First-principles data

Mo (molybdenum) in #229, freestanding 1.1 nm thick membrane with (100) surface orientation, made, 7 monolayers, 300 K, transport along [011] by PBEsol + non-self-consistent spin-orbit coupling on rescaled r2SCAN geometries (remark: not checked against measurements; functionals differ widely on its moments) → ballistic conductance per unit width G/W 13.9 G₀/nm, ballistic conductance normalised to cross-sectional area 0.987 ×10¹⁵ S/m², ballistic conductance per unit area relative to bulk 0.807, ratio of electrical conductivity to that of the bulk for a common constant relaxation time 0.394
Al$_3$Sc (scandium trialuminide) in #221, freestanding 4.01 nm thick membrane with (111) surface orientation, made, 17 monolayers, 300 K, transport along [1-21] by PBEsol on rescaled r2SCAN geometries (remark: not checked against measurements) → ballistic conductance per width G/W at -0.2 eV relative to the Fermi level 21.8 G₀/nm, ballistic conductance per width G/W at -0.1 eV relative to the Fermi level 21.0 G₀/nm, ballistic conductance per width G/W at +0.1 eV relative to the Fermi level 19.3 G₀/nm, ballistic conductance per width G/W at +0.2 eV relative to the Fermi level 19.2 G₀/nm
TiN (titanium(III) nitride) in #225, freestanding 0.75 nm thick membrane with (110) surface orientation, made, 5 monolayers, 300 K, transport along [001] by RPBE on rescaled r2SCAN geometries (remark: not checked against measurements) → ballistic conductance per unit width G/W 7.88 G₀/nm, ballistic conductance normalised to cross-sectional area 0.808 ×10¹⁵ S/m², ballistic conductance per unit area relative to bulk 0.736, ratio of electrical conductivity to that of the bulk for a common constant relaxation time 0.467
WSi$_2$ (tungsten silicide) in #139, freestanding 1.19 nm thick membrane with (101) surface orientation, made, atomic layers: 12, termination: Si on W (both faces), unrelaxed first interlayer spacing: 0.99 Å, temperature: 300 K, current direction: [010] by PBEsol on rescaled r2SCAN geometries (remark: not checked against measurements) → ballistic conductance per unit width G/W 8.19 G₀/nm, ballistic conductance normalised to cross-sectional area 0.535 ×10¹⁵ S/m², ballistic conductance per unit area relative to bulk 3.94, ratio of electrical conductivity to that of the bulk for a common constant relaxation time 2.21
CoSi2 in Fm-3m, free-standing 0.75 nm thick (110) film, 4 atomic layers, with 5 O atoms/nm² adsorbed in an ordered layer on the top face, 300 K, current along [1-10] by PBEsol on rescaled r2SCAN geometries (remark: not checked against measurements) → ballistic conductance per unit width G/W 5.97 G₀/nm, ballistic conductance normalised to cross-sectional area 0.616 ×10¹⁵ S/m², ballistic conductance per unit area relative to bulk 0.766, ratio of electrical conductivity to that of the bulk for a common constant relaxation time 0.527, ballistic conductance normalised by that of the bare film for the same transport direction 0.818
Co (cobalt metal) in #225, freestanding 0.49 nm thick membrane with (110) surface orientation, made, 4 monolayers, 300 K, transport along [1-10] by RPBE on rescaled PBEsol geometries (remark: not checked against measurements) → ballistic conductance per unit width G/W 9.18 G₀/nm, ballistic conductance normalised to cross-sectional area 1.42 ×10¹⁵ S/m², ballistic conductance per unit area relative to bulk 0.888, ratio of electrical conductivity to that of the bulk for a common constant relaxation time 0.879, relative contribution of the majority spin channel to the total ballistic conductance 42 %
Ir in Fm-3m, free-standing 1.78 nm thick (111) film, 8 atomic layers, with 7.8 N atoms/nm² adsorbed in an ordered layer on the top face, 300 K, current along [10-1] by PBEsol + non-self-consistent spin-orbit coupling on rescaled r2SCAN geometries (remark: not checked against measurements) → ballistic conductance per unit width G/W 30.1 G₀/nm, ballistic conductance normalised to cross-sectional area 1.32 ×10¹⁵ S/m², ballistic conductance per unit area relative to bulk 0.679, ratio of electrical conductivity to that of the bulk for a common constant relaxation time 0.465, ballistic conductance normalised by that of the bare film for the same transport direction 0.798
NbP (niobium monophosphide) in #109, freestanding 0.67 nm thick membrane with (100) surface orientation, made, 4 monolayers, 300 K, transport along [010] by r2SCAN (remark: not checked against measurements) → ballistic conductance per unit width G/W 4.09 G₀/nm, ballistic conductance normalised to cross-sectional area 0.473 ×10¹⁵ S/m², ballistic conductance per unit area relative to bulk 7.84, ratio of electrical conductivity to that of the bulk for a common constant relaxation time 4.57
RuAl in Pm-3m, free-standing 0.78 nm thick (111) film, 9 atomic layers, both faces Al-terminated, with 6.5 O atoms/nm² adsorbed in an ordered layer on the top face, 300 K, current along [10-1] by PBEsol on rescaled r2SCAN geometries (remark: not checked against measurements) → ballistic conductance per unit width G/W 4.40 G₀/nm, ballistic conductance normalised to cross-sectional area 0.441 ×10¹⁵ S/m², ballistic conductance per unit area relative to bulk 0.322, ratio of electrical conductivity to that of the bulk for a common constant relaxation time 0.120, ballistic conductance normalised by that of the bare film for the same transport direction 0.848
Ru (elemental ruthenium) in #194, freestanding 0.68 nm thick membrane with (11-20) surface orientation, made, 5 monolayers, 300 K, transport along [0001] by PBEsol + non-self-consistent spin-orbit coupling on rescaled r2SCAN geometries (remark: not checked against measurements; functionals differ widely on its moments) → ballistic conductance per unit width G/W 10.8 G₀/nm, ballistic conductance normalised to cross-sectional area 1.24 ×10¹⁵ S/m², ballistic conductance per unit area relative to bulk 0.747, ratio of electrical conductivity to that of the bulk for a common constant relaxation time 0.323
VSi$_2$ (vanadium disilicide) in #180, freestanding 0.74 nm thick membrane with (10-10) surface orientation, made, 11-layer slab, Si-terminated on both sides, outermost Si–Si interlayer spacing 0.64 Å before relaxation, transport along [1-210] at 300 K by RPBE on rescaled r2SCAN geometries (remark: not checked against measurements) → ballistic conductance per width G/W at -0.2 eV relative to the Fermi level 3.68 G₀/nm, ballistic conductance per width G/W at -0.1 eV relative to the Fermi level 3.25 G₀/nm, ballistic conductance per width G/W at +0.1 eV relative to the Fermi level 2.80 G₀/nm, ballistic conductance per width G/W at +0.2 eV relative to the Fermi level 3.62 G₀/nm
AlIr in #221, freestanding 1.48 nm thick membrane with (110) surface orientation, made, 7 monolayers, 300 K, transport along [1-10] by PBEsol + non-self-consistent spin-orbit coupling on rescaled r2SCAN geometries (remark: not checked against measurements) → ballistic conductance per width G/W at -0.2 eV relative to the Fermi level 6.04 G₀/nm, ballistic conductance per width G/W at -0.1 eV relative to the Fermi level 5.82 G₀/nm, ballistic conductance per width G/W at +0.1 eV relative to the Fermi level 4.96 G₀/nm, ballistic conductance per width G/W at +0.2 eV relative to the Fermi level 5.05 G₀/nm